Calculated properties

Calculations on SiH(CH$_{3}$)$_{3}$_ads on molybdenum (110) with optB88-vdW//rev-vdW-DF2 (remark: the same calculation in rev-vdW-DF2 missed its lab check on binding energies; some starts fell apart, so it may be short-lived) yield an adsorption Gibbs free energy ΔG$_{ads}$(T, p) at T = 200 °C and p = 10 Pa, harmonic approximation of 0.64 eV, an adsorption Gibbs free energy ΔG$_{ads}$(T, p) at T = 300 °C and p = 10 Pa, harmonic approximation of 0.87 eV and an adsorption Gibbs free energy ΔG$_{ads}$(T, p) at T = 400 °C and p = 10 Pa, harmonic approximation of 1.10 eV.